Simulation summary

The Cl(O)-H(i) associate in monoclinic ZrO2 (space group P21/c) (charge +1, spin 1/2, on the O site with 3 Zr at a mean 2.09 Å, about C1 symmetry, nucleus: Cl with 3 Zr at 2.44 to 2.64 Å and 4 O at 2.65 to 2.81 Å, part of the defect, 2.44 Å from the atom with the most spin) was studied in HSE06 (remark: this charge is never the stable one; the isotropic part lacks core polarization; in a test radical the isotropic part was over 25% off the all-electron value), where its Fermi contact term for ³⁵Cl equals -3.11 MHz and its axial part b of the chlorine-35 hyperfine interaction (where A∥ = a + 2b) equals 0.91 MHz.